One H2 molecule in a-Al3O3N (closest guest–host pair H···O at 2.02 Å, in one cell's bottleneck, bounded by a ring of 5 Al, 1 N and 4 O and centred 1.87 Å from the nearest atom of the glass without the guest) was studied in transition-state theory on r2SCAN+rVV10 (remark: not checked against measurements; a learned potential made the glass; bonds of the glass change; for the intact gas, which may also react with the glass; uncertain by an order of magnitude or more; a real film may be far more permeable), where its cell-specific log10 permeability (mol/(m s Pa), dilute gas, T = 25 °C) equals -44.5, its cell-specific log10 permeability (mol/(m s Pa), dilute gas, T = 200 °C) equals -33.0 and its cell-specific log10 permeability (mol/(m s Pa), dilute gas, T = 400 °C) equals -27.2.
Within transition-state theory on r2SCAN+rVV10, one Cl2 molecule in OSG network (SiCOH) of composition Si32C16O48H32 whose bridging units are 25% CH2 (at the bottleneck of one simulation cell, in a ring of 8 Si, 1 C and 7 O atoms, centered 1.45 Å from the nearest atom of the unperturbed glass, shortest contact Cl–H 2.40 Å) (remark: not checked against measurements; the glass is a bond-switching model; for the intact gas, which may also react with the glass; uncertain by an order of magnitude or more; a real film may be far more permeable) is found to have a cell-specific log10 permeability (mol/(m s Pa), dilute gas, T = 200 °C) of -24.4 and a cell-specific log10 permeability (mol/(m s Pa), dilute gas, T = 400 °C) of -21.8.
One CH4 molecule in silicon oxycarbide (amorphous, 9 at% C, 0 at% H, model formula Si42C10O64) (closest guest–host pair H···O at 2.03 Å, in one cell's bottleneck, bounded by a ring of 8 Si, 2 C and 6 O and centred 1.42 Å from the nearest atom of the glass without the guest) was studied in transition-state theory on r2SCAN+rVV10 (remark: not checked against measurements; the glass is a bond-switching model; may hold only below about 10^5 Pa; uncertain by an order of magnitude or more; a real film may be far more permeable), where its cell-specific log10 permeability (mol/(m s Pa), dilute gas, T = 25 °C) equals -94.1.
Within transition-state theory on r2SCAN on r2SCAN+rVV10 geometries, one N2 molecule in hydrogenated amorphous silicon, with 10% H (modelled as H12Si108) (remark: not checked against measurements; a learned potential made the glass; for the intact gas, which may also react with the glass; may be too low, as a cell with no path isn't counted; uncertain by an order of magnitude or more; a real film may be far more permeable; in some cells the gas is partly an ion, which semilocal DFT favours) is found to have a log10 P (P in mol m⁻¹ s⁻¹ Pa⁻¹, dilute gas, 25 °C, median of 3 cells) of -63.8, a log10 P (P in mol m⁻¹ s⁻¹ Pa⁻¹, dilute gas, 200 °C, median of 3 cells) of -46.0 and a log10 P (P in mol m⁻¹ s⁻¹ Pa⁻¹, dilute gas, 400 °C, median of 3 cells) of -36.9.
One Kr atom in densified amorphous SiO2 was studied in transition-state theory on rev-vdW-DF2 on r2SCAN+rVV10 geometries (remark: not checked against measurements; the glass is a bond-switching model; uncertain by an order of magnitude or more; a real film may be far more permeable), where its log10 P (P in mol m⁻¹ s⁻¹ Pa⁻¹, dilute gas, 25 °C, median of 5 cells) equals -66.0, its log10 P (P in mol m⁻¹ s⁻¹ Pa⁻¹, dilute gas, 200 °C, median of 5 cells) equals -47.0, its log10 P (P in mol m⁻¹ s⁻¹ Pa⁻¹, dilute gas, 400 °C, median of 5 cells) equals -37.4 and its log10 P (P in mol m⁻¹ s⁻¹ Pa⁻¹, dilute gas, 900 °C, median of 5 cells) equals -27.6.
Within transition-state theory on r2SCAN+rVV10, one H2O molecule in amorphous SiOₓ with x = 1.75 (modelled as Si40O70) (at one cell's bottleneck, in a ring of 7 Si and 6 O atoms, centred 1.98 Å from the nearest atom of the undisturbed glass, closest contact H to O 1.80 Å) (remark: not checked against measurements; the glass is a bond-switching model; uncertain by an order of magnitude or more; a real film may be far more permeable) is found to have a cell-specific log10 permeability (mol/(m s Pa), dilute gas, T = 200 °C) of -20.0, a cell-specific log10 permeability (mol/(m s Pa), dilute gas, T = 400 °C) of -18.6 and a cell-specific log10 permeability (mol/(m s Pa), dilute gas, T = 900 °C) of -17.1.
One NH3 molecule in a-BN with sp² hybridization (at the bottleneck of one simulation cell, within a ring of 9 B and 9 N, centered 2.48 Å from the nearest atom of the unperturbed glass, shortest contact H···N 1.96 Å) was studied in transition-state theory on r2SCAN+rVV10 (remark: not checked against measurements; the glass is a bond-switching model; for the intact gas, which may also react with the glass; the barrier is only a lower bound for its path; one of the path's saddles is unconfirmed, so the barrier may be too low; a lower path may be missing; uncertain by an order of magnitude or more; a real film may be far more permeable), where its cell-specific log10 permeability (mol/(m s Pa), dilute gas, T = 200 °C) equals -21.4 and its cell-specific log10 permeability (mol/(m s Pa), dilute gas, T = 400 °C) equals -19.7.
One Xe atom in organosilicate glass (SiCOH) with two methyl groups to three Si (modelled as Si27C18O45H54) (at one cell's bottleneck, centred 1.86 Å from the nearest atom of the undisturbed glass, closest contact Xe to H 3.00 Å) was studied in transition-state theory on r2SCAN+rVV10 (remark: not checked against measurements; the glass is a bond-switching model; one of the path's saddles is unconfirmed, so the barrier may be too low; a lower path may be missing; uncertain by an order of magnitude or more; a real film may be far more permeable), where its cell-specific log10 permeability (mol/(m s Pa), dilute gas, T = 25 °C) equals -22.1, its cell-specific log10 permeability (mol/(m s Pa), dilute gas, T = 200 °C) equals -19.0 and its cell-specific log10 permeability (mol/(m s Pa), dilute gas, T = 400 °C) equals -17.4.